According to r²SCAN+rVV10, SrMo₂O₅(SeO₃)₂ (P-1) has a mean Bader atomic volume of strontium of 17.0 Å3, a mean Bader atomic volume of molybdenum of 9.2 Å3, a mean Bader atomic volume of selenium of 14.9 Å3 and a mean Bader atomic volume of oxygen of 14.8 Å3.
At the r2SCAN meta-GGA level, IrPt3Sn4 (P2/m) shows an average net Bader charge per Ir atom of -0.95 e, an average net Bader charge per Pt atom of -0.92 e and an average net Bader charge per Sn atom of 0.92 e.
At the r²SCAN + SOC level, BaC₂O₄ (P-1) shows a spin-orbit-induced spin splitting in the valence band of 0.00 meV, a linear spin-splitting coefficient for holes of 0.00 eV Å, a spin-splitting energy ΔE (CB) of 0.00 meV and a conduction band spin splitting parameter α_c of 0.00 eV Å.
According to r2SCAN meta-GGA, Pd₆Sn₂Si (P-62m) (remark: metallic, and in good metals electrons carry most of the heat) has a B/G of 3.16, a longitudinal speed of sound of 4.63 km s⁻¹, a transverse speed of sound of 2.19 km s⁻¹, a mean sound speed of 2.46 km s⁻¹, a T_D of 290 K and a minimum lattice thermal conductivity κ_min of 0.79 W/mK.
At the r2SCAN meta-GGA level, the 119Sn nuclear gamma resonance (NGR) spectrum of SrRhPdSn₂ (P4/nmm) shows a mean isomer shift δ with respect to CaSnO₃ or SnO₂ of 1.80 mm/s.
According to r2SCAN meta-GGA, ScTi3As2 (I4mm) has a bulk elastic modulus of 124 GPa.
According to r2SCAN meta-GGA, La₂Ir₃GaGe₄ (P-4m2) has a density of states at the Fermi level with spin-orbit coupling of 0.59 per eV per atom.
According to r2SCAN meta-GGA, Sc3PdGa3Ge2 (P-62m) has an avg. Im ε_inter for λ from 800 to 2500 nm of 23.
According to r2SCAN meta-GGA, MgTaNi₄ (F-43m) has a wavelength at the reflectance minimum of 560 nm and a reflectance R(λ_dip) of 51 %.
At the r2SCAN meta-GGA level, Y₅AsP₄ (Immm) shows an EFG V_zz (As) of -0.85 ×10²¹ V/m², an asymmetry parameter of the electric field gradient at As of 0.37, a magnitude of e²qQ/h at the As site of 6.37 MHz and a highest pure quadrupole resonance frequency of arsenic of 3.26 MHz.
According to r2SCAN meta-GGA, KInGe (P4/nmm) has a DOS at the Fermi level of 0.19 per eV per atom.
At the r²SCAN+rVV10 level, Ra₄Pd (P2/m) shows a volume-normalized absorption cross section of a small nanosphere in water (400–700 nm) of 42 μm²/μm³ and a volume-normalized absorption cross section of a small nanosphere in water (700–1350 nm) of 7.5 μm²/μm³.